compound & space group & theory & remark & enthalpy of mixing ΔH$_{mix}$ from the Pm$\bar{3}$m end members ScAl and CoAl [meV atom⁻¹] \\
\hline
ScCo3Al4 & Im-3m & DFT (LDA) & doubtful: the cell and its end members may not have kept one structure & 360.9 \\